Formula  Space group  Case  Theory  Remark  Result
surface reaction Si₃H₈* + I* → SiH₃SiH₂SiH₂* + HI* on the Si-terminated (112) surface of tetragonal MoSi₂  -  -  rev-vdW-DF2  this method missed its lab check  reaction barrier referenced to the separately adsorbed reactants 1.14 eV
the gas-phase dissociative electron attachment e⁻ + AlCl(NHMe) → Al(NHMe) + Cl⁻  -  -  r2SCAN-D4//ωB97X-D3(BJ)  not checked against measurements  thermochemical onset at 0 K 0.09 eV
unmodified α-Al₂O₃(0001) surface  -  reaction AlCl3(PMe3)2* + 3 H* (on O) → Al vacancy holding 3 H + AlCl3(PMe3)2(g) at a top Al atom (originally bonded to 3 O), 1.37 nm² surface cell  rev-vdW-DF2//r2SCAN+rVV10  not checked against measurements; a state may be metastable  energy to desorb the etch product 2.04 eV
amorphous In-Ga-Zn-O (In:Ga:Zn = 1:1:4)  -  O atom (neighbours Ga at 1.82 Å (which has 4 O), Zn at 1.98 Å (4 O), Zn at 1.99 Å (4 O); 2.93 Å from the defect) at an O vacancy holding one H (charge -1; as H on metal; the missing O was bonded to 1 In, 1 Ga and 2 Zn; nearest metals Zn at 1.6 Å, In at 1.6 Å, Zn at 2.1 Å, Zn at 2.4 Å and Ga at 2.9 Å)  r2SCAN ΔSCF  not checked against measurements; a learned potential made the glass; it may ionize in a larger cell; metals trap two of the electrons, and in HSE06 such forms are almost never as stable as charge +1; without the cell's charged background, about 0.2 eV higher per unit of positive charge  O 1s BE shift vs. mean O BE of the defect-free film 0.19 eV
beta-trisilicon tetranitride  -  Mg_Si defect, charge -2, atom: N with 2 Si at 1.65 Å and 1 Mg at 1.94 Å, 1.9 Å from the defect  r²SCAN  -  ground-state q_Bader(N) -2.29 e; Bader charge difference Δq of N (defective minus pristine crystal) 0.02 e
Sc at the Σ3 [11̄0] symmetric tilt grain boundary with (111) boundary plane in bcc Mo  -  Mo-site substitution, solute areal density 1.45 nm⁻²  r²SCAN  -  nearest-neighbor Sc-Mo distance (shortest) 2.91 Å; Sc solute Bader net charge 1.46 e; solute-induced expansion normal to the boundary (relative to the clean boundary) 0.10 Å
Nb⁻ + S channel of DEA to gaseous NbS  -  -  CCSD(T)//ωB97X-D3(BJ)  not checked against measurements; some of this molecule's thresholds have a large triples correction; an atom's spin-orbit lowering may be too small  thermochemical onset at 0 K 4.63 eV
Sn-doped polar orthorhombic Hf₀.₅Zr₀.₅O₂ (Pca2₁) with Sn on 18.8% of cation sites  -  zero stress, single Hf₁₃Zr₁₃Sn₆O₆₄ SQS, single domain, axis 1 ∥ long axis, axis 3 ∥ P (fluorite reference)  GGA-PBEsol  not checked against measurements  piezoelectric constant e33 -2.45 C/m²; piezoelectric constant e31 -3.54 C/m²; piezoelectric constant e32 -2.16 C/m²; piezoelectric constant e15 -0.54 C/m²; piezoelectric constant e24 0.37 C/m²
initially bare Ru(0001), after adsorbing 15.9 S per nm²  -  0.76 nm² cell  r2SCAN+rVV10  a rebuilt layer, which a real surface needn't reach; from a provisional projection  ICOHP(S-Ru), mean for added S bonded to 3 Ru -3.51 eV; mean S-Ru bond order (ICOBI) for added S bonded to 3 Ru 0.60
1.3×10²¹ cm⁻³ Te-doped SiC (polytype 4H, P63mc, C-site dopant fraction 2.78%)  -  periodic array of neutral dopants, site beside 4 Si (hexagonal), at the undoped r2SCAN lattice, site symmetry m, no spin-orbit coupling  HSE06 on r2SCAN geometries  not checked against measurements; another form is close in energy, and other methods may prefer it; the valence band edge is ill-defined  shift on doping of the fourth-lowest level into which the valence band edge splits 0.532 eV; spectral weight of the fourth-lowest level into which the valence band edge splits 20 %
amorphous InGaZnO₄ (a-InGaZnO₄)  -  O atom (bonded to 2 In, 1 Ga and 1 Zn at 1.90 to 2.30 Å), non-defective cell, melt-quench realization 3  LAK on r2SCAN geometries  such values missed their lab check; a learned potential made the glass  ¹⁷O QCC (C_Q) 1.85 MHz
the 180° domain wall on (11-20) in wurtzite Al0.500Sc0.250Y0.250N  -  the armchair inversion boundary, one random arrangement of 240 sites  r2SCAN+rVV10  not checked against measurements  wall energy 171 mJ/m²; mean barrier for uniform one-step translation of the domain wall without kinks or nuclei 127 mJ/m²
the gas-phase reaction Si(CH3)2(N(CH3)2)2 + Si(NH2)(OSiH3)3 → Si(CH3)2(N(CH3)2)(NHSi(OSiH3)3) + HN(CH3)2  -  second reactant: a molecular model of an amino group on oxide; surface modeled: silicon oxynitride  r2SCAN-D4//ωB97X-D3(BJ)  not checked against measurements  enthalpy barrier at 298 K with respect to the free reactants on the singlet potential energy surface 99.3 kJ mol⁻¹
amorphous Ga₂O₃ (a-Ga₂O₃)  -  O atom (of those within 4 Å) whose 1s level changes most at an O vacancy holding one H (charge +1)  HSE06 ΔSCF on r2SCAN geometries  not checked against measurements; a learned potential made the glass; some sites include a lasting rearrangement of the glass  O 1s binding energy shift scatter (1σ, 12 sites) 0.55 eV
AlSb (aluminium antimonide)  F4̄3m  calcium replacing aluminum at the intrinsic stacking fault on the (111) plane, -1 charge state, referenced to the corresponding bulk site on the energetically favored side of the polar fault  r2SCAN (VASP)  not checked against measurements; uncertain by about 0.005 eV from the potential step across the fault  site energy at 0.5 Å from the fault center toward the cation face (hexagonal stacking) -0.129 eV; relative defect energy ΔE at a hexagonal (h) site 3.1 Å from the fault mid-plane towards the anion-polar face -0.041 eV; site energy ΔE in a cubic stacking environment, 4.0 Å from the centre of the planar defect towards the cation-terminated face -0.081 eV; site energy ΔE in a cubic stacking environment, 11.2 Å from the centre of the planar defect towards the cation-terminated face 0.005 eV
a-HfO₂ functionalized with OH at 6.7 groups/nm²  -  surface Hf atom (bonded to 6 O, and to O of the adsorbate; 2.3 Å below the adsorbate-free surface's top heavy atom; one of 2 alike) beside intact adsorbed MeCHO, adsorption density 0.84 nm⁻²  r2SCAN ΔSCF on r2SCAN+rVV10 geometries  its lab check passed, but had no case like this; one small patch, and a learned potential made the glass; a bond of the surface opens; less sure for a transition metal in a compound  Hf 4f7/2 relative binding energy (substrate line set to zero) 0.43 eV; initial-state contribution to the Hf 4f7/2 core-level shift relative to the substrate peak 0.23 eV; final-state relaxation term in BE(Hf 4f7/2) − BE(substrate Hf 4f7/2) 0.20 eV
silicon (100) surface, 2×1 dimer reconstruction, with one chlorine atom on each dimer atom  -  reaction Cl* + SiH3Me → H* + SiH2MeCl (SiH3Me = methylsilane), A = 1.18 nm², P = 10 Pa  transition-state theory on HSE06-D3(BJ)//r2SCAN+rVV10  r2SCAN+rVV10 missed its lab check on sticking probabilities  common logarithm of the net per-site reaction rate in s⁻¹ at 150 °C, competition from other reactions ignored -14.5; common logarithm of the net per-site reaction rate in s⁻¹ at 250 °C, competition from other reactions ignored -11.6; common logarithm of the net per-site reaction rate in s⁻¹ at 350 °C, competition from other reactions ignored -9.6; common logarithm of the net per-site reaction rate in s⁻¹ at 450 °C, competition from other reactions ignored -8.1
BaTiO₃ (barium titanium oxide)  P4mm  tetragonal perovskite structure, in tension along [001], other stresses relaxed  r²SCAN  in r2SCAN the structure is unstable, or nearly so, even before it's strained; the structure may change to another form before the highest stress  d(Ba–O) of the most stretched bond at tensile strain ε = 27.5% 2.847 Å; d(Ba–O) of the most stretched bond at tensile strain ε = 30% 2.863 Å; d(Ba–O) of the most stretched bond at tensile strain ε = 32.5% 2.881 Å; d(Ba–O) of the most stretched bond at tensile strain ε = 35% 2.901 Å; d(Ba–O) of the most stretched bond at tensile strain ε = 37.5% 2.924 Å; d(Ba–O) of the most stretched bond at tensile strain ε = 40% 2.950 Å
gaseous RuI2⁻  -  quartet, anion of: ruthenium diiodide  ωB97X-D3(BJ)  -  Ru Hirshfeld charge -0.07 e; Hirshfeld net atomic charge on each iodine -0.46 e; Hirshfeld spin population ρ_spin(Ru) 2.73; unpaired spin population on each iodine from Hirshfeld analysis 0.13
GaAs (gallium(III) arsenide)  -  V_As-N_As, charge 0, spin 1/2, about C1 symmetry, nucleus: As with 4 Ga at 2.44 to 2.56 Å, 2.56 Å from the atom with the most spin  HSE  this charge is never the stable one; the isotropic part lacks core polarization; in a test radical the isotropic part was over 25% off the all-electron value  ⁷⁵As isotropic hyperfine coupling constant a_iso 176 MHz; ⁷⁵As anisotropic hyperfine constant b (A∥ = a + 2b) 22.9 MHz
SiO₂ (amorphous, surface OH: 4.1 nm⁻²)  -  band of the antisymmetric C-H stretch of CH3 bonded to N (the lower in wavenumber of 2 such; 4 modes per cell) at the reacting site before the step O-H* + O-Hf(C5H5)(NMe2)2* → (O)2Hf(C5H5)(NMe2)* + HNMe2 (earlier: HfCp(NMe2)3 binds at O-H and loses NMe2 as HNMe2), cell area 1.5 nm²  r2SCAN+rVV10  one small patch, and a learned potential made the glass  average length of the stretching bonds 1.099 Å; axial component of the bond's Cartesian interatomic force constant 28.1 eV/Å²
gas-phase reaction Mo(tBu)F5 → MoF5 + tBu  -  -  a collision-limit estimate on r2SCAN-D4//PBE0-D3(BJ)  not checked against measurements  upper bound on log10(k∞/s⁻¹) at 200 °C 8.8; upper bound on log10(k∞/s⁻¹) at 300 °C 10.8; upper bound on log10(k∞/s⁻¹) at 400 °C 12.2
Rh(acac)(CO)2 adsorbed on Rh(111) precovered with 10.2 Si per nm²  -  1.57 nm² cell, acac: acetylacetonate  rev-vdW-DF2  this method missed its lab check on clean surfaces; it binds differently on the clean surface  coverage-induced change in adsorption energy from the clean surface (positive if weaker) 0.29 eV
normal Ge–Ge bond close to the interface between a nitrided GeO₂ film and a (001)-oriented Ge substrate  -  1.1 Å into the Ge from interface 2, total charge 0, reaction: among the atoms of Ge-Ge + HF, a step that breaks Ge-Ge and F-H and forms Ge-H, Ge-H and Ge-F  r2SCAN+rVV10  one path at one site in one model; a more direct path may be much lower; not checked against measurements  TS energy referenced to the separated reactants, neutral site and gas-phase HF 1.50 eV
pristine W(110)  -  reaction [C2H3O2]* + Hf(NMe2)4 → NMe2* + [C2H3O2]Hf(NMe2)3* (Hf(NMe2)4 = tetrakis(dimethylamido)hafnium) at a full inhibitor layer of acetic acid (bound by AcOH → C2H3O2* + ½ H2; 7.4 per nm²), less one molecule per cell,, A = 1.48 nm², P = 10 Pa  transition-state theory on optB88-vdW//r2SCAN+rVV10  not checked against measurements; from a constrained structure, not a true saddle; the final products' energy is unknown; with estimated vibrations  common logarithm of the net per-site reaction rate in s⁻¹ at 150 °C, competition from other reactions ignored -62.1; common logarithm of the net per-site reaction rate in s⁻¹ at 250 °C, competition from other reactions ignored -51.5; common logarithm of the net per-site reaction rate in s⁻¹ at 350 °C, competition from other reactions ignored -44.3
substitutional Ti at the Al site 5.5 Å below the Al-terminated γ-TiAl(110) surface  -  orientation given in four-atom-cell notation  rev-vdW-DF2  this method missed its lab check on pure metals  energy to replace one aluminum atom with titanium using the elemental solids as reservoirs 0.92 eV
wurtzite Al0.67Sc0.33N with Ge on 6.25% of the cation sites and compensating vacancies on 2.08% of the cation sites  -  stress-free, one quasi-random Al28Sc16Ge3N48 cell, single domain  HSE  not checked against measurements  elastic tensor component C11 298 GPa; elastic tensor component C12 140 GPa; elastic tensor component C13 122 GPa; elastic tensor component C33 200 GPa; elastic tensor component C44 98 GPa
perovskite SrTiO₃ with 1 Mg and 2 Ta both substituting for Ti per 8 formula units  -  lowest-energy configuration found, zero stress, space group P1, pseudocubic axes a ≤ b ≤ c, single-domain response at 0 K and constant strain  r2SCAN+rVV10 with PBEsol's Born charges and ε∞  this method missed its lab check; seems to include a switch that may be irreversible; the cell is polar, so this may be a frozen ferroelectric's response; its symmetry isn't settled; omits the quantum motion that keeps real SrTiO3 non-polar  relative permittivity ε_r in the b direction from the D–E chord between ±1 MV/cm 151; polarisation response to a 1 MV/cm field along b, in the less polarisable sense 10.38 μC cm⁻²; stored energy density ∫E dP from 0 to 1 MV/cm along b, on the stiffer side of the P–E curve 4.02 J/cm³; induced polarization ΔP at E = 1 MV/cm in the more polarizable sense of b 16.15 μC cm⁻²; energy storage density at 1 MV/cm along b, in the softer direction 4.00 J/cm³
PtBr₂(CO)₂⁺ → CO⁺ + PtBr₂(CO) (gas phase)  -  -  ωB97M-V//ωB97X-D3(BJ)  not checked against measurements  ΔE of dissociation at 0 K 6.73 eV
one oxygen atom on free-standing single-layer hexagonal BN containing a single nitrogen vacancy  -  the relaxed defect's two sides differ, and one is called the upper, where it lands from above  HSE06-D3(BJ) on r2SCAN+rVV10 geometries  -  net spin moment 1 μB; calculated occupied–unoccupied gap at the Brillouin-zone centre (71-atom periodic sheet) 2.00 eV
Zr₂Si (dizirconium silicide)  I4/mcm  -  PBEsol + defect scattering theory  not checked against measurements; this defect holds the excess only above a site fraction of about 2e-09 at 400 °C  Δρ_0 per at.% excess Zr, Zr_Si antisite-compensated, dilute limit 75.2 μΩ-cm
O interstitial in amorphous In-Ga-Zn-O (In:Ga:Zn = 1:1:2)  -  at a site where it rests at charge 0 as a peroxide ion, with O bonded to Ga at 1.90 Å, In at 2.47 Å, and O bonded to Ga at 1.89 Å, Zn at 2.03 Å  r²SCAN  a learned potential made the glass; not checked against measurements, and a related check on crystals missed; a single hole may be bound too weakly; one site in one model; a lower form of another sort isn't counted  (1-/0) level's depth below the conduction band minimum 0.03 eV; (1-/0) level relative to the valence band maximum 1.40 eV